Simulation summary

r2SCAN+rVV10 gives an atomically thin sheet of Mo3S2Se4 (remark: doubtful) an E_vac − E_CBM of 3.90 eV.